First-principles data

| Compound | Space group | Case | Method | Remark | Result |
|---|---|---|---|---|---|
| MgZnSe2 | P-4m2, No. 115 | Bi_Mg, an ordered alloy | DD-RSH-CAM | a lower state may be missing | zero phonon line (hole capture at charge 0) 2.72 eV; relaxation energy (hole capture at charge 0) 0.82 eV; mean phonon energy (hole capture at charge 0) 16 meV; lower bound on the Huang Rhys factor (hole capture at charge 0) 51.1; classical barrier to nonradiative capture (hole capture at charge 0) 1.09 eV; emission peak if radiative (hole capture at charge 0) 1.90 eV |
| orthorhombic SrBi2Ta2O9 | Cmc21, No. 36 | Ce_Sr | hybrid DFT (HSE06) | not checked against measurements | zero phonon line (electron capture at charge +2) 2.14 eV; relaxation energy (electron capture at charge +2) 1.13 eV; mean phonon energy (electron capture at charge +2) 65 meV; lower bound on the Huang Rhys factor (electron capture at charge +2) 17.4; classical barrier to nonradiative capture (electron capture at charge +2) 0.23 eV; emission peak if radiative (electron capture at charge +2) 1.01 eV |
| HfZrO4 | P21, No. 4 | Li_Hf, an ordered alloy | r2SCAN with HSE06 band edges | - | zero phonon line (electron capture at charge -1) 3.88 eV; relaxation energy (electron capture at charge -1) 3.58 eV; classical barrier to nonradiative capture (electron capture at charge -1) 0.01 eV |
| ordered AlSb₀.₅As₀.₅ | P4̄m2 | Bi atom occupying an Al lattice site, an ordered alloy | r2SCAN+rVV10 with HSE06 band edges | - | zero phonon line (electron capture at charge +1) 0.73 eV; relaxation energy (electron capture at charge +1) 0.14 eV; mean phonon energy (electron capture at charge +1) 29 meV; lower bound on the Huang Rhys factor (electron capture at charge +1) 4.7; classical barrier to nonradiative capture (electron capture at charge +1) 0.64 eV; emission width at 300 K (electron capture at charge +1) 0.21 eV |